Calculated properties

Q: What does scalar-relativistic r²SCAN give for an isolated pair of neutral Cl and Ta atoms (lowest electronic state found, relative to the separate atoms) (remark: not checked against measurements; lacks spin-orbit coupling, which matters here)?
A: The E_int at R = 1 Å is 129.8 eV, the E_int at R = 1.1 Å is 83.66 eV, the E_int at R = 1.2 Å is 53.38 eV, the E_int at R = 1.3 Å is 33.19 eV, the E_int at R = 1.4 Å is 19.90 eV and the E_int at R = 1.5 Å is 11.01 eV.